Computed values

Ni replacing Mn (Ni_Mn) in FeMn (Pm-3m) (12.5% Ni) was studied in GGA-PBEsol, where its density of states within about 0.4 eV of the Fermi level equals 1.393 states/eV per atom, its spin polarisation near the Fermi level equals 31.04 %, its net spin moment of the cell equals 25.09 μB and its largest spin moment on one atom equals 1.954 μB. Within r²SCAN, Sb replacing Se (Sb_Se) (site 6 of 6) in SnPt3S2Se6 (P3m1) (1 in 24) (remark: doubtful: it includes the strain energy of another functional's geometry) is found to have a substitution energy of 0.48 eV. A neutral C vacancy defect (v_C) in Si2CGe (P-4m2) (under -1% of biaxial strain in the (001) plane (on the ordered crystal's own axes), 32-atom cell) was studied in GFN1-xTB (tight binding), where its density of states within about 0.4 eV of the Fermi level equals 0.310 states/eV per atom. Within GGA-PBEsol, CSi2 (P3m1) is found to have a lattice constant a of 3.176 Å, a lattice constant c of 8.671 Å, a density of 2.989 g/cm³, a mean distance to the nearest neighbour of 1.964 Å and a shortest distance between two atoms of 1.889 Å. Within PET-OMat-S (machine-learned potential), a neutral Tl vacancy defect (v_Tl) in TlBiSe2 (R-3m) (28-atom cell, from the pure elements) is found to have a formation energy of 0.95 eV. In3AsSb2 (P3m1) was studied in SCAN (remark: doubtful), where its density of states within about 0.4 eV of the Fermi level equals 0.044 states/eV per atom. A sheet of In2SeS (P3m1) (3 layers) was studied in PET-MAD-S 1.6+D3(BJ) (machine-learned potential), where its cleavage energy equals 0.29 J/m². Within GGA-PBE, NbSSe (P-3m1) is found to have a density of states within about 0.2 eV of the Fermi level of 0.885 states/eV per atom. Sn replacing Al (Sn_Al) in a sheet of AlS (1 in 18) was studied in HSE, where its calculated widest gap near the Fermi level equals 2.360 eV and its largest spin moment on one atom equals 0.186 μB. A (110) slab of tetrataenite (NiFe) (5.2 Å film) was studied in PET-OMat-S (machine-learned potential), where its surface energy equals 2.49 J/m². Within r²SCAN, HfTiV2O8 (Immm) (remark: doubtful: it includes the strain energy of another functional's geometry) is found to have a formation energy of -3.09 eV per atom. CoSO (P3m1) was studied in DFT-LDA, where its net magnetic moment equals 0.12 μB per atom. A neutral Ta-on-Nb antisite (Ta_Nb) in TaNbAsP (Imm2) (36-atom cell) was studied in GGA-PBE, where its density of states within about 0.4 eV of the Fermi level equals 0.228 states/eV per atom. Ti4CN3 (P4/mmm) was studied in GGA-PBEsol, where its density of states within about 0.2 eV of the Fermi level equals 0.382 states/eV per atom, its shear modulus (Hill average) equals 207.5 GPa, its Young's modulus (Hill average) equals 502.9 GPa, its elastic constant C11 equals 554.1 GPa, its elastic constant C12 equals 197.2 GPa and its elastic constant C13 equals 123.2 GPa. Within GGA-PBEsol, a neutral N interstitial in fluorite-type CoSi2 (Fm-3m) (24-atom cell) is found to have a density of states within about 0.4 eV of the Fermi level of 0.314 states/eV per atom. Within GGA-PBEsol, InAlO3 (R3c) is found to have a calculated smallest direct gap of 2.395 eV. Cu replacing Zn (Cu_Zn) (site 1 of 5) in CdZn5O6 (P3m1) (1 in 15) was studied in GGA-PBEsol, where its net spin moment of the cell equals 1.04 μB and its largest spin moment on one atom equals 0.546 μB. Mg2Ag (I4/mmm) was studied in GGA-PBEsol, where its bulk modulus equals 54 GPa. Ta2W2Mo (I4mm) was studied in EAM (force field), where its shear modulus (Hill average) equals 106.8 GPa, its Young's modulus (Hill average) equals 279.7 GPa, its elastic constant C11 equals 364.3 GPa, its elastic constant C12 equals 182.5 GPa, its elastic constant C13 equals 182.0 GPa and its elastic constant C33 equals 371.9 GPa. Within GGA-PBE, In2AlAsSb2 (P3m1) (remark: doubtful) is found to have a density of states within about 0.4 eV of the Fermi level of 0.070 states/eV per atom. Within DFT-LDA, a sheet of Ge8S2Te5Se (remark: doubtful: it includes the strain energy of another functional's geometry) is found to have an energy of mixing from Ge4SSe3 and Ge4STe3 as such sheets of 8.444 meV/atom. Within PBE+D3(BJ), a nanosheet of ZrSSe (R3m) (2 layers) is found to have a cleavage energy of 0.44 J/m². Within PET-OMAD-S+D3(BJ) (machine-learned potential), a neutral Al-on-As antisite (Al_As) in Al6PN2As3 (P31m) (36-atom cell, from the pure elements) is found to have a formation energy of 2.46 eV. K4ICl3 (Pm-3m) was studied in GGA-PBEsol, where its hole mass (harmonic mean over directions) equals 1.231 m_e, its shear modulus (Hill average) equals 8.43 GPa, its Young's modulus (Hill average) equals 21.49 GPa, its highest zone-centre vibration of the computed cell equals 177.4 cm⁻¹, its energy of mixing from KI and KCl in the Fm-3m structure equals 44.85 meV/atom and its Poisson's ratio (Hill average) equals 0.274. A nanosheet of MoSSe (P-3m1) (5 layers) was studied in PBE+D3(BJ) (remark: doubtful), where its electron affinity equals 4.68 eV. When undoped BaF2 (Fm-3m) is measured, the band gap is 10.59 eV. La replacing Ba (La_Ba) in cubic BaF2 (1 in 8) was studied in AM05 (remark: doubtful), where its calculated widest gap near the Fermi level equals 6.471 eV. Ti replacing Y (Ti_Y) in YAlO3 (R32) (25% Ti) was studied in GGA-PBEsol, where its net spin moment of the cell equals 0.998 μB and its largest spin moment on one atom equals 0.754 μB. Within rev-vdW-DF2, a sheet of H2CdO2 (P-3m1) (3 layers) is found to have an ionization potential of 4.49 eV. Within HSE06@PBE, a nanosheet of 2H-WTe2 (2 layers) is found to have an ionization potential of 4.65 eV. In5P4As (100) (I-4m2) (6.4 Å film) was studied in MACE-MPA-0+D3(BJ) (machine-learned potential), where its surface energy equals 0.76 J/m². A neutral Te vacancy defect (v_Te) (site 2 of 6) in Ge3Bi2Te6 (Cm) (33-atom cell, from the pure elements) was studied in optB88-vdW, where its formation energy equals 2.02 eV. Within GGA-PBEsol, AgGaSeTe (11-20) (P3m1) (3.8 Å film) is found to have an electron affinity of 3.98 eV.